Calculated properties

According to DFT-r2SCAN, BaCuGe2SiSr (Fmmm) has a volume-normalized absorption cross section of a small nanosphere in water (400–700 nm) of 12 μm²/μm³ and a volume-normalized absorption cross section of a small nanosphere in water (700–1350 nm) of 5.3 μm²/μm³.
According to DFT-r2SCAN, Ag5AuGa2 (Immm) has a volume-normalized absorption cross section of a small nanosphere in water (400–700 nm) of 17 μm²/μm³ and a volume-normalized absorption cross section of a small nanosphere in water (700–1350 nm) of 3.0 μm²/μm³.
At the DFT-r2SCAN level, Al8Ba3La (R3m) shows a volume-normalized absorption cross section of a small nanosphere in water (400–700 nm) of 15 μm²/μm³ and a volume-normalized absorption cross section of a small nanosphere in water (700–1350 nm) of 4.4 μm²/μm³.
According to DFT-r2SCAN, CaCu4P3 (P4/mmm) has a volume-normalized absorption cross section of a small nanosphere in water (400–700 nm) of 9.2 μm²/μm³ and a volume-normalized absorption cross section of a small nanosphere in water (700–1350 nm) of 13 μm²/μm³.
At the DFT-r2SCAN level, LaRhSn (P-62m) shows a volume-normalized absorption cross section of a small nanosphere in water (400–700 nm) of 13 μm²/μm³ and a volume-normalized absorption cross section of a small nanosphere in water (700–1350 nm) of 5.3 μm²/μm³.
At the DFT-r2SCAN level, Ta5Nb6Pd (Immm) shows a volume-normalized absorption cross section of a small nanosphere in water (400–700 nm) of 14 μm²/μm³ and a volume-normalized absorption cross section of a small nanosphere in water (700–1350 nm) of 3.4 μm²/μm³.
According to DFT-r2SCAN, Ca8Rh3Pd2 (Cmmm) has a volume-normalized absorption cross section of a small nanosphere in water (400–700 nm) of 31 μm²/μm³ and a volume-normalized absorption cross section of a small nanosphere in water (700–1350 nm) of 6.6 μm²/μm³.
According to DFT-r2SCAN, NiZn8 (I4/mmm) has a volume-normalized absorption cross section of a small nanosphere in water (400–700 nm) of 12 μm²/μm³ and a volume-normalized absorption cross section of a small nanosphere in water (700–1350 nm) of 2.4 μm²/μm³.
According to DFT-r2SCAN, As2AuY (Cmce) has a volume-normalized absorption cross section of a small nanosphere in water (400–700 nm) of 13 μm²/μm³ and a volume-normalized absorption cross section of a small nanosphere in water (700–1350 nm) of 4.0 μm²/μm³.
At the DFT-r2SCAN level, N4Sc2YZr (R3m) shows a volume-normalized absorption cross section of a small nanosphere in water (400–700 nm) of 6.4 μm²/μm³ and a volume-normalized absorption cross section of a small nanosphere in water (700–1350 nm) of 29 μm²/μm³.
At the DFT-r2SCAN level, Sr2PtSn2 (C2/m) shows a volume-normalized absorption cross section of a small nanosphere in water (400–700 nm) of 19 μm²/μm³ and a volume-normalized absorption cross section of a small nanosphere in water (700–1350 nm) of 8.2 μm²/μm³.
At the DFT-r2SCAN level, Ga2Ir3Mg2 (R-3m) shows a volume-normalized absorption cross section of a small nanosphere in water (400–700 nm) of 24 μm²/μm³ and a volume-normalized absorption cross section of a small nanosphere in water (700–1350 nm) of 4.8 μm²/μm³.
According to DFT-r2SCAN, SrNi3Sn2 (P63/mmc) has a volume-normalized absorption cross section of a small nanosphere in water (400–700 nm) of 26 μm²/μm³ and a volume-normalized absorption cross section of a small nanosphere in water (700–1350 nm) of 7.1 μm²/μm³.
According to DFT-r2SCAN, RuY3 (Cmcm) has a volume-normalized absorption cross section of a small nanosphere in water (400–700 nm) of 15 μm²/μm³ and a volume-normalized absorption cross section of a small nanosphere in water (700–1350 nm) of 5.6 μm²/μm³.
At the DFT-r2SCAN level, NiSn3Sr2 (Fmmm) shows a volume-normalized absorption cross section of a small nanosphere in water (400–700 nm) of 16 μm²/μm³ and a volume-normalized absorption cross section of a small nanosphere in water (700–1350 nm) of 6.6 μm²/μm³.
At the DFT-r2SCAN level, B4Co4TaY (P4/mmm) shows a volume-normalized absorption cross section of a small nanosphere in water (400–700 nm) of 16 μm²/μm³ and a volume-normalized absorption cross section of a small nanosphere in water (700–1350 nm) of 5.2 μm²/μm³.
According to DFT-r2SCAN, LaPd9Sc2 (P4/mmm) has a volume-normalized absorption cross section of a small nanosphere in water (400–700 nm) of 9.1 μm²/μm³ and a volume-normalized absorption cross section of a small nanosphere in water (700–1350 nm) of 4.3 μm²/μm³.
According to DFT-r2SCAN, AgIn2Mg8 (P4/mmm) has a volume-normalized absorption cross section of a small nanosphere in water (400–700 nm) of 6.9 μm²/μm³ and a volume-normalized absorption cross section of a small nanosphere in water (700–1350 nm) of 2.1 μm²/μm³.
According to r²SCAN+U, CoMn2O9Sr3 (C2/m) has a volume-normalized absorption cross section of a small nanosphere in water (400–700 nm) of 18 μm²/μm³ and a volume-normalized absorption cross section of a small nanosphere in water (700–1350 nm) of 1.7 μm²/μm³.
According to DFT-r2SCAN, CuPt4Sn (C2/m) has a volume-normalized absorption cross section of a small nanosphere in water (400–700 nm) of 21 μm²/μm³ and a volume-normalized absorption cross section of a small nanosphere in water (700–1350 nm) of 4.6 μm²/μm³.
According to DFT-r2SCAN, La2Sn7Y (Cmmm) has a volume-normalized absorption cross section of a small nanosphere in water (400–700 nm) of 13 μm²/μm³ and a volume-normalized absorption cross section of a small nanosphere in water (700–1350 nm) of 3.8 μm²/μm³.
At the DFT-r2SCAN level, Hf2RhAl3 (P63/mmc) shows a volume-normalized absorption cross section of a small nanosphere in water (400–700 nm) of 15 μm²/μm³ and a volume-normalized absorption cross section of a small nanosphere in water (700–1350 nm) of 5.6 μm²/μm³.
According to DFT-r2SCAN, Ga7Y3Zn2 (Cmmm) has a volume-normalized absorption cross section of a small nanosphere in water (400–700 nm) of 12 μm²/μm³ and a volume-normalized absorption cross section of a small nanosphere in water (700–1350 nm) of 5.3 μm²/μm³.
At the DFT-r2SCAN level, CaCu2In9 (I41/amd) shows a volume-normalized absorption cross section of a small nanosphere in water (400–700 nm) of 7.7 μm²/μm³ and a volume-normalized absorption cross section of a small nanosphere in water (700–1350 nm) of 1.9 μm²/μm³.
At the DFT-r2SCAN level, AsSc4SiTe2 (P2/m) shows a volume-normalized absorption cross section of a small nanosphere in water (400–700 nm) of 14 μm²/μm³ and a volume-normalized absorption cross section of a small nanosphere in water (700–1350 nm) of 4.8 μm²/μm³.
At the r²SCAN+rVV10 level, SrCu2Sb2O4Se2 (I4/mmm) shows a volume-normalized absorption cross section of a small nanosphere in water (400–700 nm) of 8.7 μm²/μm³ and a volume-normalized absorption cross section of a small nanosphere in water (700–1350 nm) of 21 μm²/μm³.
According to DFT-r2SCAN, La2IrAgAu (P4/nmm) has a volume-normalized absorption cross section of a small nanosphere in water (400–700 nm) of 17 μm²/μm³ and a volume-normalized absorption cross section of a small nanosphere in water (700–1350 nm) of 5.7 μm²/μm³.
According to DFT-r2SCAN, TiV2Re3 (P4/mmm) has a volume-normalized absorption cross section of a small nanosphere in water (400–700 nm) of 9.7 μm²/μm³ and a volume-normalized absorption cross section of a small nanosphere in water (700–1350 nm) of 3.9 μm²/μm³.
At the DFT-r2SCAN level, AuGa6Sr (P4/mmm) shows a volume-normalized absorption cross section of a small nanosphere in water (400–700 nm) of 12 μm²/μm³ and a volume-normalized absorption cross section of a small nanosphere in water (700–1350 nm) of 4.9 μm²/μm³.
According to DFT-r2SCAN, Fe3RhSc2 (P63/mmc) has a volume-normalized absorption cross section of a small nanosphere in water (400–700 nm) of 15 μm²/μm³ and a volume-normalized absorption cross section of a small nanosphere in water (700–1350 nm) of 4.0 μm²/μm³.
At the DFT-r2SCAN level, AlMgSc (P63/mmc) shows a volume-normalized absorption cross section of a small nanosphere in water (400–700 nm) of 18 μm²/μm³ and a volume-normalized absorption cross section of a small nanosphere in water (700–1350 nm) of 6.0 μm²/μm³.
According to DFT-r2SCAN, HfNiPtZn (I-4m2) has a volume-normalized absorption cross section of a small nanosphere in water (400–700 nm) of 13 μm²/μm³ and a volume-normalized absorption cross section of a small nanosphere in water (700–1350 nm) of 4.3 μm²/μm³.